First-principles data

[optB86b-vdW] Sn3GeSi2 (Cm), In substituting for Sn (site 2 of 6), 1 in 18 (remark: doubtful: it includes the strain energy of another functional's geometry): substitutional energy = 0.25 eV
[r2SCAN] cubic MgAuIn (F-43m, No. 216), Cd substituting for In, 1 in every 16 substituted (remark: doubtful): substitutional energy = 0.31 eV
[HISS] (010)-oriented monoclinic Ag2Al surface (P21/m, No. 11), 7.5-Å-thick slab: density of states N(E) averaged over approximately E_F ± 0.2 eV = 0.223 states/eV per atom
[PBEsol] tetragonal SrMnNiAs2 (I-4m2, No. 119): elastic stiffness coefficient c13 = 57.88 GPa, elastic stiffness coefficient c33 = 69.20 GPa, elastic stiffness coefficient c44 = 37.44 GPa, largest on-site spin moment = 2.839 μB, Hill-averaged Poisson ratio = 0.311, longitudinal wave velocity of the polycrystalline aggregate = 4.130 km/s
[LDA] orthorhombic CsCuCdSe2 (Cmme, No. 67): cell volume per atom = 27.4 Å3/atom
[r2SCAN] monoclinic LaAlTa2O8 (P2, No. 3): cell volume per atom = 12.1 Å3/atom
[LAK] orthorhombic Rh4LiSn7 (Imma, No. 74), two solute atoms far from each other: density of states N(E) averaged over approximately E_F ± 0.4 eV = 0.376 states/eV per atom
[vdW-DF2] (010)-oriented orthorhombic Mg2NiGa3 surface (Cmcm, No. 63), 4.2-Å-thick slab: work function φ = 4.16 eV
[PBEsol] BaSrRhGe (R3m), (11-20) surface, 8.6 Å film: work function φ = 2.80 eV
[HISS] (100)-oriented tetragonal NaMg2AlS4 surface (I-42m, No. 121), 6.0-Å-thick slab: theoretical electronic band gap = 3.37 eV
[MACE-MPA-0 (machine-learned potential)] tetragonal WRhPtNi (I-4m2, No. 119): bulk modulus = 292 GPa
[PBEsol] La2AlGaO6 (P21/c): ε(0) = 27.1
[PBEsol] monoclinic CaSc4Se5 (C2/m, No. 12), neutral vacant Se site (next to 6 Sc), 30 atoms/cell: avg. 1NN radial relaxation around the defect (+ outward, − inward) = 0.057 angstrom, largest displacement magnitude among host-lattice atoms = 0.089 angstrom
[r2SCAN+D3(BJ)-ATM] Bi3Te2S (P-3m1), Cl substituting for Te (6-fold site), 1 in 12 (remark: doubtful): total magnetization of the cell = 0.333 μB, largest on-site spin moment = 0.033 μB
[LDA] (010)-oriented monoclinic Rb2AgCl7 surface (C2/m, No. 12), 13.7-Å-thick slab: CBM depth below vacuum = 6.20 eV
[MS0] tetragonal InGaAs2 (I-42m, No. 121), Sn substituting for In (site 1 of 2), 1 in every 8 substituted: theoretical electronic gap between occupied and empty levels = 0.000 eV